{"formula": "C12H14Cl2N6O4", "sg": "No. 2", "xc": "r2SCAN+rVV10", "volume [Å³/atom]": 10}